First-principles data

| Crystal | Symmetry | Theory | Result |
|---|---|---|---|
| Rb2CsI2Br | I4/mmm, no. 139 | r2SCAN+rVV10 | 5p-projected electron count per Cs site in the occupied bands 6.0; mean energy of the filled cesium 5p states measured from the valence band edge -6.79 eV; 4p-projected electron count per Rb site in the occupied bands 6.0; mean energy of the filled rubidium 4p states measured from the valence band edge -9.36 eV; 5p-projected electron count per I site in the occupied bands 5.8; mean energy of the filled iodine 5p states measured from the valence band edge -0.41 eV |
| Co3P6O20 | C2221, no. 20 | r2SCAN+U | 3d-projected electron count per Co site in the occupied bands 6.7; mean energy of the filled cobalt 3d states measured from the valence band edge -4.96 eV; 3p-projected electron count per P site in the occupied bands 1.1; mean energy of the filled phosphorus 3p states measured from the valence band edge -5.46 eV; 2p-projected electron count per O site in the occupied bands 5.0; mean energy of the filled oxygen 2p states measured from the valence band edge -3.00 eV |
| CuPd3La2P4 | P-4m2, no. 115 | r2SCAN | 3d-projected electron count per Cu site in the occupied bands 9.7; DOS-weighted average of E − E_F over occupied Cu 3d states -3.28 eV; 3p-projected electron count per P site in the occupied bands 3.7; DOS-weighted average of E − E_F over occupied P 3p states -4.03 eV |
| Ga4CuLa5 | P4/mmm, no. 123 | r2SCAN | 5d-projected electron count per La site in the occupied bands 2.2; DOS-weighted average of E − E_F over occupied La 5d states -1.83 eV; 4f-projected electron count per La site in the occupied bands 0.2; DOS-weighted average of E − E_F over occupied La 4f states -1.05 eV; 3d-projected electron count per Cu site in the occupied bands 9.7; DOS-weighted average of E − E_F over occupied Cu 3d states -2.87 eV |
| Bi3Nb12Sb | Pmmm, no. 47 | r2SCAN | 4d-projected electron count per Nb site in the occupied bands 4.4; DOS-weighted average of E − E_F over occupied Nb 4d states -1.89 eV; 6s-projected electron count per Bi site in the occupied bands 1.4; DOS-weighted average of E − E_F over occupied Bi 6s states -12.16 eV; 6p-projected electron count per Bi site in the occupied bands 3.3; DOS-weighted average of E − E_F over occupied Bi 6p states -4.16 eV |
| ThNi2Zn | R-3m | r2SCAN | 6d-projected electron count per Th site in the occupied bands 3.2; DOS-weighted average of E − E_F over occupied Th 6d states -2.70 eV; 5f-projected electron count per Th site in the occupied bands 0.6; DOS-weighted average of E − E_F over occupied Th 5f states -1.89 eV; 3d-projected electron count per Ni site in the occupied bands 8.9; DOS-weighted average of E − E_F over occupied Ni 3d states -2.12 eV |
| MgCoSn2V3P6O24 | P1, no. 1 | r2SCAN+U | 3d-projected electron count per Co site in the occupied bands 7.1; mean energy of the filled cobalt 3d states measured from the valence band edge -2.91 eV; 5s-projected electron count per Sn site in the occupied bands 1.8; mean energy of the filled tin 5s states measured from the valence band edge -4.26 eV; 5p-projected electron count per Sn site in the occupied bands 0.9; mean energy of the filled tin 5p states measured from the valence band edge -4.32 eV |
| BiPd2Sc2 | P4/mbm, no. 127 | r2SCAN | 3d-projected electron count per Sc site in the occupied bands 1.8; DOS-weighted average of E − E_F over occupied Sc 3d states -2.34 eV; 4d-projected electron count per Pd site in the occupied bands 9.3; DOS-weighted average of E − E_F over occupied Pd 4d states -3.58 eV; 6s-projected electron count per Bi site in the occupied bands 1.8; DOS-weighted average of E − E_F over occupied Bi 6s states -11.40 eV |
| AgLiH2F8 | P-1, no. 2 | r2SCAN+rVV10 | 4d-projected electron count per Ag site in the occupied bands 8.3; mean energy of the filled silver 4d states measured from the valence band edge -5.34 eV; 1s-projected electron count per H site in the occupied bands 0.2; mean energy of the filled hydrogen 1s states measured from the valence band edge -4.81 eV; 2p-projected electron count per F site in the occupied bands 5.5; mean energy of the filled fluorine 2p states measured from the valence band edge -1.61 eV |
| Rh6LaSb4 | P-6m2, no. 187 | r2SCAN | 5s-projected electron count per Sb site in the occupied bands 1.5; DOS-weighted average of E − E_F over occupied Sb 5s states -10.59 eV; 5p-projected electron count per Sb site in the occupied bands 3.2; DOS-weighted average of E − E_F over occupied Sb 5p states -4.50 eV |
| C8H20NiO8 | P-1, no. 2 | r2SCAN+rVV10 | 2p-projected electron count per O site in the occupied bands 4.9; mean energy of the filled oxygen 2p states measured from the valence band edge -4.29 eV |
| TlNa2SbF6 | R3, no. 146 | r2SCAN | 6s-projected electron count per Tl site in the occupied bands 1.9; mean energy of the filled thallium 6s states measured from the valence band edge -2.25 eV; 6p-projected electron count per Tl site in the occupied bands 0.4; mean energy of the filled thallium 6p states measured from the valence band edge -2.98 eV; 5s-projected electron count per Sb site in the occupied bands 1.6; mean energy of the filled antimony 5s states measured from the valence band edge -5.51 eV |
| AlBa2SbSe5 | Cmc21, no. 36 | r2SCAN+rVV10 | 4p-projected electron count per Se site in the occupied bands 4.9; mean energy of the filled selenium 4p states measured from the valence band edge -2.09 eV |
| CaRh2Ga2 | P4/mbm | r2SCAN | 4d-projected electron count per Rh site in the occupied bands 8.5; DOS-weighted average of E − E_F over occupied Rh 4d states -2.55 eV; 4s-projected electron count per Ga site in the occupied bands 1.1; DOS-weighted average of E − E_F over occupied Ga 4s states -7.27 eV; 4p-projected electron count per Ga site in the occupied bands 2.2; DOS-weighted average of E − E_F over occupied Ga 4p states -3.64 eV |
| Rb3P (rubidium phosphide) | P63/mmc, no. 194 | r2SCAN+rVV10 | 4p-projected electron count per Rb site in the occupied bands 6.0; mean energy of the filled rubidium 4p states measured from the valence band edge -12.38 eV; 3p-projected electron count per P site in the occupied bands 4.8; mean energy of the filled phosphorus 3p states measured from the valence band edge -0.41 eV |
| PtAgKF6 | P-31c, no. 163 | r2SCAN | 2p-projected electron count per F site in the occupied bands 5.6; mean energy of the filled fluorine 2p states measured from the valence band edge -3.78 eV |